First-principles data

Ru4Co3NiAl8 (I4/mmm) / r²SCAN-L (remark: doubtful: it includes the strain energy of another functional's geometry) / energy of mixing ΔE_mix (reference states: RuCoAl2 and RuNiAl2, both in space group P4/mmm) -5.116 meV atom⁻¹